Simulation summary

formula & symmetry & method & wavelength of the dip in R(λ) [nm] & reflectance at the dip minimum [%] \\
\hline
Mg$_8$Pt$_2$Si & Immm, #71 & r2SCAN & 580 & 54 \\